DFT results

At the PBEsol level, InSc3N4 (R3m) (biaxial ε_∥ = +1.2%, (0001) plane) shows a directionally averaged hole effective mass (harmonic mean) of 0.631 m_e, a strain energy E_s of 3.221 meV/atom and a mean in-plane stress (negative in compression) of 3.062 GPa.